Formula	Space group	Theory	Arithmetic mean of the Voigt and Reuss shear moduli [GPa]	Hill-averaged Young's modulus [GPa]	c11 [GPa]	c12 [GPa]	c13 [GPa]	c33 [GPa]
Ga5PAs3Sb	R3m	PBEsol	38.96	97.73	122.8	42.36	32.68	135.5